Simulation summary

## rhombohedral Sr₂TlKBr₆ [R3]
B3PW91 results
calculated energy band gap: 5.64 eV

## orthorhombic MgCaC₄ [Cmmm]
r2SCAN results
remark: without LO-TO splitting
highest-frequency Γ mode without LO–TO splitting: 1988 cm^-1

## tetragonal PdCoMn₄ [P4/mmm]
r2SCAN results
remark: doubtful: it relaxed to a cell whose proportions differ from the given one's by over 8%
density of states within about 0.2 eV of the Fermi energy: 0.613 states/eV per atom
spin polarisation near the Fermi level: -47.62 %
max. atomic spin moment ms: 4.197 μ_B

## Ge3P4 [Fd-3m]
r2SCAN results
calculated energy band gap: 0.00 eV

## hexagonal VO₂ [P6₃/mmc]
HSE06+D3(BJ) results
wavenumber of the lowest-lying optical phonon at the Brillouin zone centre (negative if imaginary): 39.94 cm^-1

## monoclinic ordered Mg₀.₂₅Zn₀.₂₅Cd₀.₅Te₀.₂₅Se₀.₇₅ [Cm]
r2SCAN results
remark: doubtful
static dielectric constant: 9.5

## tetragonal AgCoV₄ [P4/mmm], lattice parameters set to Ti₄CoAg values
SevenNet-l3i5 (machine-learned potential) results
wavenumber of the lowest-lying optical phonon at the Brillouin zone centre (negative if imaginary): 60.82 cm^-1

## rhombohedral RhRbNa₂Cl₆ [R3]
mBEEF results
remark: doubtful: it includes the strain energy of another functional's geometry
heat of formation: -1.59 eV/atom

## MnPbAl2 [I4/mmm], on the lattice of MnGaAl2
PET-OMat-S (machine-learned potential) results
wavenumber of the lowest-lying optical phonon at the Brillouin zone centre (negative if imaginary): 111.1 cm^-1

## tetragonal KClF [I4/mmm]
PBEsol results
ε∞ (isotropic average): 2.645
orientationally averaged refractive index in the long-wavelength limit: 1.626
birefringence n∥ − n⊥ relative to the optic axis: 0.455

## hexagonal InSH [P6̄m2], lattice parameters set to LaSH values
r2SCAN results
density of states within about 0.2 eV of the Fermi energy: 0.438 states/eV per atom
mean Fermi velocity ⟨vF⟩: 4.500 10⁵ m/s

## Ba3MgO4 [R-3c]
MACE-MPA-0 (machine-learned potential) results
elastic stiffness coefficient c44: 32.73 GPa
ω_max(Γ) of the simulation cell: 613.1 cm^-1
isotropic Poisson ratio (VRH): 0.299
longitudinal wave velocity of the polycrystalline aggregate: 4.500 km s⁻¹
polycrystalline shear wave velocity: 2.409 km s⁻¹
elastic Debye temperature θD: 296.9 K